initially bare Si(100), with buckled dimers (p(2×2)), after adding 13.5 F per nm², one impact of a neutral 50 eV Ar atom, incident along the normal, aimed at a point 0.1 Å from the highest Si atom, on a line that passes 1.30 Å from F 0.8 Å above the top and 1.50 Å from F 0.6 Å above the top, slab at 0 K, depths below the host's highest atom, negative above it | r2SCAN molecular dynamics (remark: one trajectory, not a mean) | distance of the incident particle from the nearest target atom 44.6 fs into the simulation 2.58 angstrom | distance of the incident particle from the nearest target atom 66.6 fs into the simulation 2.37 angstrom | distance of the incident particle from the nearest target atom 87.7 fs into the simulation 2.75 angstrom | distance of the incident particle from the nearest target atom 108.7 fs into the simulation 3.39 angstrom
ZrSiO4 (I41/amd), interstitial Au, in the growth that favours it most, with chemical potentials relative to the elements of 0 eV for Au | r2SCAN with HSE06 band edges (remark: a lower state may be missing; an unsure finite-size correction; not checked against measurements) | E_f(q = +4, EF = E_VBM) 0.22 eV | E_f(q = +3, EF = E_VBM) 0.36 eV
reaction Ru(chd)(CO)3* → Ru(chd)(CO)2* + CO* on Al-terminated RuAl(100) precovered with 6.2 CH3 per nm², 1.61 nm² cell, chd: 1,3-cyclohexadiene | RPBE//rev-vdW-DF2 | energy of the activated complex relative to the reactant in the gas phase 4.37 eV | ΔΔE_TS (covered − clean, each vs. gas phase) 3.45 eV
the reaction Si2H6* → 2 SiH3* on Ru(10-15) precovered with 8.9 O per nm², 1.35 nm² cell | harmonic transition-state theory on RPBE//rev-vdW-DF2 (remark: the layer rearranges into a higher form than its reference, and a lower one may exist; the search may have missed a lower arrangement of the layer) | log10 of the site-normalized backward rate constant in s⁻¹ at unit coverages, 300 °C -7.8 | log10(reaction probability per collision from the gas) at 300 °C, site blocking by the layer ignored -8.8
amorphous In-Ga-Zn oxide (In:Ga:Zn = 1:4:1), O atom (bonded to 2 In and 2 Ga at 1.82 to 2.22 Å), defect-free, quenched sample 3 | r2SCAN (remark: such values missed their lab check; a learned potential made the glass) | electric quadrupole coupling constant C_Q of the O-17 nucleus -2.17 MHz | quadrupolar asymmetry parameter ηQ 0.16
4H-SiC(0001) that is otherwise covered with H, reaction PH3(g) → PH2* + H* (dissociative adsorption) at two neighbouring top atoms (bare Si and bare Si), 0.98 nm² simulation cell | rev-vdW-DF2//r2SCAN+rVV10 (remark: r2SCAN+rVV10 missed its lab check on barriers; a spin crossing wasn't calculated) | activation energy from the adsorbed state 0.07 eV | reverse barrier 2.16 eV
substrate-free Hf0.5Zr0.5O2 film 6 cation layers thick, cut parallel to the (-111) plane of the monoclinic P21/c crystal, Hf and Zr in alternate planes, with 2 H2O taken up on each face, doped with 2 Gd for Hf and 1 O vacancy per 44 Å² cell, dopants in the second cation layer at the face with the higher vacuum level before doping | PBEsol on r2SCAN+rVV10 geometries (remark: the same calculation in r2SCAN+rVV10 missed its lab check) | segregation energy relative to the film center (negative if favorable) -0.257 eV per Gd
perovskite SrTiO3:Ba,Hf (1 Ba_Sr + 1 Hf_Ti per 8 f.u.), one quasi-random cell, stress-free, space group R3 | r2SCAN+rVV10 (remark: not checked against measurements) | average distance from Hf to its bonded neighbors 2.048 angstrom | length of the shortest bond to any hafnium atom 2.041 angstrom | ECN of Hf 6 | maximum displacement of hafnium atoms from their ideal sites 0.03 angstrom | maximum displacement of oxygen atoms from their ideal sites 0.26 angstrom